Compound & Space group & System & Functional & Remark & Result \\
\hline
Rh2O3(II)-type Fe2O3 & - & Se replacing O (site 1 of 2), 1 out of 24 & mBEEF & doubtful: the run may have ended in a false, metastable or unconverged electronic or spin state & net μ_spin per cell 72 μB \\
Ta3V3O13 & Cm & S substituting for O (site 12 of 13), 1 in 26 & DFT (PBEsol) & doubtful: it relaxed to a cell whose proportions differ from the given one's by over 8% & energy of substitution 4.61 eV \\
TaS2 & R-3m & - & rVV10 & - & elastic stiffness c33 53.19 GPa; elastic stiffness c44 5.85 GPa; isotropic Poisson ratio (VRH) 0.290 \\
CrPt2 & Fmmm & neutral antisite Cr on the Pt sublattice, 36-atom supercell, Cr-rich conditions & DFT (PBEsol) & doubtful: it relaxed to a cell whose proportions differ from the given one's by over 8% & defect formation enthalpy ΔH_f 0.34 eV \\
Li3UO4 & I4/mmm & (100) surface, 8.9 Å film & DFT (r2SCAN) & - & largest on-site spin moment 1.108 μB \\
Ti2InGa & P4/mmm & - & DFT (r2SCAN) & - & a-axis length 2.900 Å; cell parameter along the c axis 8.172 Å; crystal density 6.771 g/cm³; nearest-neighbor distance averaged over all atoms 2.797 Å; shortest interatomic distance d_min 2.762 Å \\
TiSn3S4Se4 & C2 & neutral Se vacancy defect (site 1 of 2), 24-atom supercell, referenced to the pure elements & DFT (PBEsol) & - & defect formation enthalpy ΔH_f 0.83 eV \\
Cu2HgSnS4 & I-42m & Ni replacing Cu, 1 out of 8 & GAM & - & net μ_spin per cell 1.075 μB; largest on-site spin moment 0.768 μB \\
Hf2S3Se & - & sheet & TASK & - & EA 4.59 eV \\
In2Ga3AlP4Sb2 & Cm & - & evGW0@r2SCAN & - & computed band gap E_g 0.70 eV \\
Sc5AsSe5 & C2/m & (100) surface plane, thickness t = 17.1 Å & r2SCAN+D3(BJ)-ATM+SOC & - & WF 3.65 eV \\
SrAlGeH & P3m1 & - & r2SCAN+D3(BJ) & - & computed largest energy gap near the Fermi level 1.027 eV; computed energy gap between occupied and unoccupied states 1.027 eV \\